Simulation summary

Formula, Space group, Functional, Result
InO (indium monoxide), #139, GW (G₀W₀@r2SCAN), calculated smallest valence-to-conduction band separation at the same k-point 1.91 eV; renormalisation factor Z at the valence-band maximum 0.77; quasiparticle weight at the conduction band minimum 0.81; calculated band gap including spin-orbit coupling 1.91 eV; calculated lowest direct bandgap including spin-orbit interaction 1.91 eV
Tl₂HgNpI₆, #146, r2SCAN+U, E_VBM − E_VBM(opposite spin) 0.03 eV; conduction band edge splitting ΔEc between spin channels 1.00 eV
GdNi2B2C, I4/mmm, r²SCAN, L* 76; CIELAB red-green coordinate a* 0.00; b* 1; CIELAB chroma C* 1
HfPtGa₆, #166, r²SCAN, unscreened Drude plasma energy 4.72 eV; smallest principal value of unscreened ħω_p 4.16 eV; lowest plasmon energy ħω_pl 14.80 eV; solar absorptance of an opaque sample 41 %; daylight transmittance of a 10 nm film 14 %; hyperbolic bandwidth 0.00 eV